Calculated properties

[HISS] rutile SnO2 (P42/mnm), +3.6% biaxial strain in the (110) plane: calculated minimum direct band gap = 3.206 eV; vs measured: unstrained SnO2 (tetragonal, P42/mnm): band gap = 3.6 eV
[DFT-HSE06] MgHfN2 (I41/amd): calculated minimum direct band gap = 1.798 eV
[DFT-HSE06] GaAl3Sb3As (Pmm2), +0.75% biaxial strain in the (100) plane: calculated minimum direct band gap = 1.184 eV, strain energy Es = 1.226 meV/atom, average in-plane stress (tensile positive) = 0.943 GPa
[DFT-HSE06] rhombohedral ordered In0.5Ga0.5P (R3m): calculated minimum direct band gap = 1.588 eV; vs measured: In0.5Ga0.5P (alloy, F-43m): band gap = 1.9 eV (298 K, direct, random alloy (disordered Ga/In))
[sX-LDA] SnSiSSe3 (P3m1): calculated minimum direct band gap = 1.334 eV
[GLLB-SC] trigonal MgCd2S2Te (P3m1), under biaxial strain of +4.5% in the (0001) plane: calculated minimum direct band gap = 1.273 eV
[DFT-HSE06] cubic barium strontium silicide BaSrSi (F-43m): calculated minimum direct band gap = 0.593 eV
[DFT (LDA)] cubic magnesium zinc thallium fluoride MgZnTl2F6 (Fm-3m): calculated minimum direct band gap = 3.752 eV
[r²SCAN-L] rhombohedral magnesium mercury zinc selenide MgHgZn2Se4 (R3m): calculated minimum direct band gap = 0.684 eV
[DFT-HSE06] orthorhombic Al5As3Se3 (Pmm2): calculated minimum direct band gap = 2.148 eV
[optB86b-vdW] In2O3 (Pbcn), +4.5% biaxial strain in the (001) plane: calculated minimum direct band gap = 0.547 eV; vs measured: unstrained In2O3 (cubic, Ia-3): band gap = 2.8 eV
[DFT-HSE06] zincblende BeS, under biaxial strain of -1% in the (111) plane: calculated minimum direct band gap = 6.729 eV